We ran MACE-MPA-0 (machine-learned potential) on Ba2SrIn3Si3H3 in R3 and found that its shear modulus (Hill average) is 28.33 GPa, its Young's modulus (Hill average) is 70.15 GPa, its elastic constant C11 is 95.61 GPa, its elastic constant C12 is 32.06 GPa, its elastic constant C13 is 25.76 GPa and its elastic constant C33 is 57.31 GPa. We ran HSE on TaZrTiSe₆ in #156 (under biaxial strain of -3% in the (0001) plane) and found that its calculated band gap is 0.00 eV. We ran CHGNet 0.3.0 (machine-learned potential) on ordered NbMo₂.₅W₂.₅ in #13 (under biaxial strain of +1% in the (001) plane) and found that its energy relative to the unstrained cell is 2.054 meV/atom and its mean in-plane stress, positive in tension is 1.990 GPa. When Ga₂TeSe₄ in #87 (-1% uniaxial deformation along [001]) is calculated with PET-MAD-S 1.6 (machine-learned potential), the volume is 26.8 Å³ per atom. We ran GGA-PBEsol on CrPt2In in P4/mmm (+2.4% biaxial strain in the (001) plane) and found that its net moment is 0.00 μB per atom. When Mo₂VZrN₄ in #156 is calculated with optPBE-vdW, the density of states within about 0.2 eV of the Fermi level is 0.490 states/eV per atom. When Rh₂CrGe in #139 is calculated with rSCAN, the largest spin moment on one atom is 2.689 μB. When Bi3GaS3Te3 in Pm (-1.2% biaxial strain in the (001) plane) is calculated with HSE, the calculated smallest direct gap is 1.148 eV and the median energy of the optical transitions is 3.449 eV. We ran GGA-PBEsol on ScNaSe₂ in #156 and found that its mean electron mass is 0.99 electron masses. We ran r²SCAN on La₄GeAsTe₂ in #10 (under biaxial strain of +1% in the (010) plane) and found that its density of states within about 0.2 eV of the Fermi level is 0.333 states/eV per atom, its energy relative to the unstrained cell is 2.304 meV/atom and its mean in-plane stress, positive in tension is 1.105 GPa. When Ag₂SbF₈ in #12 is calculated with r2SCAN+D3(BJ), the density of states within about 0.4 eV of the Fermi level is 0.251 states/eV per atom. When SbGa₃Se₆ in #11 is calculated with PET-OMat-S+D3(BJ) (machine-learned potential), the lowest optical phonon at the zone centre (negative if imaginary) is -26.63 cm⁻¹. When HgPb₄S₃Se₂ in #107 is calculated with r²SCAN, the volume is 26.8 Å³ per atom. We ran PET-MAD-S 1.6 (machine-learned potential) on AlGaIn₅As₇ in #160 and found that its energy of formation is -0.13 eV per atom. We ran DFT-LDA on Ag3Pd5 in C2/m (C2/m order with 46% unlike pairs) and found that its volume is 14.8 Å³ per atom. When a sheet of ScSb₃Se₄Te₂ (uniaxial strain of +2% in the sheet plane, transverse to the shortest primitive vector) is calculated with GGA-PBEsol, the mean electron mass is 0.16 electron masses. We ran PET-OMAD-S (machine-learned potential) on Ru₂LaSrSi₂ in #99 and found that its bulk modulus is 56 GPa. We ran r²SCAN on PtNi₃Ca₈ in #6 and found that its energy of formation is -0.25 eV per atom. When Ga₇N₂P₅ in #119 (+2.25% uniaxial deformation along [001]) is calculated with PET-OMat-S (machine-learned potential), the volume is 18.1 Å³ per atom. When Cd₂SrK₂Te₄ in #12 (-2.4% (010) biaxial strain, out-of-plane dimension fixed) is calculated with GGA-PBEsol, the energy relative to the unstrained cell is 6.346 meV/atom and the mean in-plane stress, positive in tension is -1.167 GPa. We ran r²SCAN on CsKLiSb in P21/m and found that its shear modulus (Hill average) is 7.07 GPa, its Young's modulus (Hill average) is 18.15 GPa, its Poisson's ratio (Hill average) is 0.283, its longitudinal speed of sound in a polycrystal is 2.692 km/s and its transverse speed of sound in a polycrystal is 1.481 km/s. We ran GGA-PBEsol on In2Ga3N5 in Cm and found that its mean electron mass is 0.07 electron masses. When Sn₂Cu₂AuNi₃ in #38 (+1% uniaxial deformation along [001]) is calculated with GGA-PBEsol, the density of states within about 0.2 eV of the Fermi level is 0.555 states/eV per atom, the energy relative to the unstrained cell is 0.383 meV/atom and the uniaxial stress, positive in tension is 1.092 GPa. We ran HSE on AlCuAg₂Sc₄ in #166 and found that its energy of formation is -0.34 eV per atom. We ran GGA-PBEsol on Ni (nickel) in #225 (under biaxial strain of +1.5% in the (110) plane) and found that its orbital moment of the most magnetic element is 0.047 μB, its energy relative to the unstrained cell is 5.897 meV/atom and its mean in-plane stress, positive in tension is 6.179 GPa. We ran PET-OMat-S+D3(BJ) (machine-learned potential) on HgZn6S7 in R3m and found that its energy of formation is -0.76 eV per atom. We ran GGA-PBEsol on MnTl₂F₄ in #139 (lattice fixed to that of Cs₂MnF₄) and found that its net moment is 0.71 μB per atom. When KYbSe₂ (potassium ytterbium diselenide) in #194 is calculated with PET-OMat-S (machine-learned potential), the elastic constant C44 is 21.33 GPa, the Poisson's ratio (Hill average) is 0.234, the longitudinal speed of sound in a polycrystal is 3.583 km/s, the transverse speed of sound in a polycrystal is 2.111 km/s and the elastic Debye temperature is 227.6 K. When InCuRbF₆ in #149 is calculated with HSE, the largest spin moment on one atom is 0.789 μB. When ZrSiS₄ in #141 is calculated with r²SCAN, the bulk modulus is 88 GPa. When Mn3Co4Pt in P-4m2 (+4.5% shear strain between [100] and [001]) is calculated with SevenNet-0 (machine-learned potential), the energy relative to the unstrained cell is 4.992 meV/atom and the shear stress is 3.161 GPa. When Sc₃LaAs₄Se₄ in #6 (+2.25% (010) biaxial strain, out-of-plane dimension fixed) is calculated with GW (G0W0 from r2SCAN), the calculated band gap is 0.48 eV.